1. tetragonal Ba2FeGe2O7 (#113), neutral V_Ba center, 48-atom cell: vdW-DF-cx net μ_spin per cell 18 Bohr magnetons, largest local magnetic moment (spin contribution) 3.830 Bohr magnetons
2. M-YTaO4 (C2/c), Ca substituting for Ta, 1 in 4: MS-B86bl net μ_spin per cell 3.001 Bohr magnetons, largest local magnetic moment (spin contribution) 0.551 Bohr magnetons
3. triclinic V4O9N (#1), close pair: r2SCAN+D3(BJ) net μ_spin per cell 2 Bohr magnetons, largest local magnetic moment (spin contribution) 1.320 Bohr magnetons
4. cubic CuInGa4O8 (#216), neutral V_O center (next to 3 Ga and 1 In), 28-atom cell: HSE06 hybrid DFT net μ_spin per cell 0.000 Bohr magnetons, largest local magnetic moment (spin contribution) 0.000 Bohr magnetons
5. palmierite-type Sr3V2O8, Sc_Sr center (6-fold site), 1 in 12: DFT (PBEsol) net μ_spin per cell 1 Bohr magnetons, largest local magnetic moment (spin contribution) 0.104 Bohr magnetons
6. ZnTa2O6 (P42/mnm), Na substituting for Ta, 1 in 8: BEEF-vdW (remark: doubtful: the moment doesn't fit the electron count, so bands are partly filled on this k-mesh) net μ_spin per cell 1.703 Bohr magnetons, largest local magnetic moment (spin contribution) 0.429 Bohr magnetons
7. hexagonal CoCuIn2 (#191), neutral Cu_In center (next to 6 Co), 36-atom cell: DFT (PBEsol) (remark: doubtful) net μ_spin per cell 11.02 Bohr magnetons
8. trigonal Cd2ZnSeTe2 (#156), Cl_Se center (next to 3 Cd and 1 Zn), 1 in 6: DFT (PBEsol) (remark: doubtful) net μ_spin per cell 0.232 Bohr magnetons, largest local magnetic moment (spin contribution) 0.011 Bohr magnetons
9. tetragonal K4Ru2OCl10 (#139), Se_Cl center (1-fold site), 1 in 20: DFT (PBEsol) (remark: doubtful: it relaxed to a cell whose proportions differ from the given one's by over 8%) net μ_spin per cell 1 Bohr magnetons, largest local magnetic moment (spin contribution) 0.460 Bohr magnetons
10. monoclinic KMo2O2Cl7 (#15), Se_Cl center (site 4 of 4), 1 in 14: DFT (PBEsol) net μ_spin per cell 3 Bohr magnetons, largest local magnetic moment (spin contribution) 0.428 Bohr magnetons
11. orthorhombic SrAl2S4 (#66), neutral V_Sr center, 28-atom cell: PBEsol+SOC net μ_spin per cell 1.991 Bohr magnetons, largest local magnetic moment (spin contribution) 0.351 Bohr magnetons, largest magnitude of the atomic orbital moment μL 0.010 Bohr magnetons
12. monoclinic Na2In2SiS6 (#9), I_S center (site 1 of 6), 1 in 24: DFT (PBEsol) (remark: doubtful: the moment doesn't fit the electron count, so bands are partly filled on this k-mesh) net μ_spin per cell 0.889 Bohr magnetons, largest local magnetic moment (spin contribution) 0.200 Bohr magnetons
13. triclinic MgBi2F12 (#2), O_F center (site 4 of 6), 1 in 24: rVV10 net μ_spin per cell 1 Bohr magnetons, largest local magnetic moment (spin contribution) 0.868 Bohr magnetons
14. monoclinic Ca2MnSbO6 (#12), neutral Ca_Sb center, 40-atom cell: DFT (PBEsol) (remark: not the ground state) net μ_spin per cell 13 Bohr magnetons, largest local magnetic moment (spin contribution) 2.726 Bohr magnetons
15. NiC4N2H8O4 (C2/m), Cl substituting for O, 1 in 8: vdW-DF net μ_spin per cell 5 Bohr magnetons, largest local magnetic moment (spin contribution) 1.568 Bohr magnetons
16. ilmenite NiTiO3, Pd_Ni center, 1 in 8: r2SCAN+rVV10 (remark: not the ground state) net μ_spin per cell 16 Bohr magnetons, largest local magnetic moment (spin contribution) 1.658 Bohr magnetons
17. delafossite CuAlO2 (#166), Pt_Al center, 1 in 16: PBEsol+SOC net μ_spin per cell 0.985 Bohr magnetons, largest local magnetic moment (spin contribution) 0.521 Bohr magnetons, largest magnitude of the atomic orbital moment μL 0.066 Bohr magnetons
18. CsAcTe2 (R-3m), Sb substituting for Te, 25% Sb: r2SCAN meta-GGA net μ_spin per cell 1 Bohr magnetons
19. orthorhombic BaSc2HfO6 (#26), neutral V_Sc center, 40-atom cell: r2SCAN+D3(BJ) net μ_spin per cell 3 Bohr magnetons, largest local magnetic moment (spin contribution) 0.777 Bohr magnetons
20. kesterite Cu2ZnSnSe4 (#82), As_Sn center, 1 in 5: DFT (PBEsol) (remark: doubtful) net μ_spin per cell 0.320 Bohr magnetons, largest local magnetic moment (spin contribution) 0.026 Bohr magnetons
21. tetragonal LaSi2TaO8 (#82), N_O center (site 2 of 2), 1 in 32: Hartree-Fock net μ_spin per cell 1 Bohr magnetons, largest local magnetic moment (spin contribution) 0.703 Bohr magnetons
22. hexagonal RbKSc2S4 (#187), neutral V_S center (site 2 of 2), 32-atom cell: AM05 (remark: doubtful) net μ_spin per cell 0.326 Bohr magnetons, largest local magnetic moment (spin contribution) 0.032 Bohr magnetons
23. AgCrO3F (C2/m), N substituting for O (1-fold site), 16.7% N: r2SCAN meta-GGA net μ_spin per cell 1 Bohr magnetons, largest local magnetic moment (spin contribution) 0.353 Bohr magnetons
24. monoclinic Ga4Al2N5P (#8), neutral V_Ga center (site 1 of 4), 36-atom cell: HLE17 (remark: doubtful: the moment doesn't fit the electron count, so bands are partly filled on this k-mesh) net μ_spin per cell 2.339 Bohr magnetons, largest local magnetic moment (spin contribution) 0.558 Bohr magnetons
25. AuCu (P-3m1), Co substituting for Cu, 1 in 18: r2SCAN meta-GGA (remark: doubtful) net μ_spin per cell 1.769 Bohr magnetons
26. triclinic La2W2O9, Ta_W center (5-fold site), 1 in 4: r2SCAN meta-GGA net μ_spin per cell 1 Bohr magnetons, largest local magnetic moment (spin contribution) 0.475 Bohr magnetons
27. trigonal Mg3Cd3S4Te2 (#156), I_Te center (next to 1 Cd and 3 Mg), 1 in 8: DFT (PBEsol) (remark: doubtful) net μ_spin per cell 0.399 Bohr magnetons, largest local magnetic moment (spin contribution) 0.014 Bohr magnetons
28. tetragonal InGaB2N4 (#121), neutral V_In center, 32-atom cell: DFT (PBEsol) (remark: doubtful: the cell isn't fully relaxed) net μ_spin per cell 2.58 Bohr magnetons, largest local magnetic moment (spin contribution) 0.388 Bohr magnetons
29. perovskite KVF3, neutral Vac_V center, 40-atom cell: r2SCAN meta-GGA (remark: not the ground state) net μ_spin per cell 19 Bohr magnetons, largest local magnetic moment (spin contribution) 2.307 Bohr magnetons
30. D03 Fe3Ga, Hg_Ga center, 12.5% Hg: AM05 net μ_spin per cell 48.46 Bohr magnetons, largest local magnetic moment (spin contribution) 2.422 Bohr magnetons
31. trigonal Ti2SnO6 (#162), In_Ti center, 1 in 6: r2SCAN+D3(BJ) net μ_spin per cell 1 Bohr magnetons, largest local magnetic moment (spin contribution) 0.086 Bohr magnetons
32. NaAlH4 (I41/a), neutral Na vacancy, 60-atom cell: TASK net μ_spin per cell 1 Bohr magnetons, largest local magnetic moment (spin contribution) 0.026 Bohr magnetons